According to PBEsol on HSE06 geometries, a complex of a F-for-O substitution and the F interstitial in monoclinic zirconium dioxide (charge -1, spin 1/2, on the O site with 3 Zr at a mean 2.09 Å, about C1 symmetry, nucleus: Zr with 7 O at 2.05 to 2.21 Å, 4.08 Å from the atom with the most spin) (remark: not checked against measurements) has a quadrupole coupling eQVzz/h of ⁹¹Zr of -22.7 MHz.
According to DD-PBE0 on HSE06 geometries, Y on Zr's site next to Y on Zr's site in HfZrO4 [Pc] (polar orthorhombic phase, Hf and Zr in alternate (001) planes, charge -1, spin 1/2, about C1 symmetry, nucleus: Zr with 7 O at 1.98 to 2.27 Å, 3.09 Å from the atom with the most spin) (remark: this charge is never the stable one) has a quadrupole coupling eQVzz/h of ⁹¹Zr of 26.8 MHz and a net spin on the atom (in its Voronoi cell) of -0.006 electrons.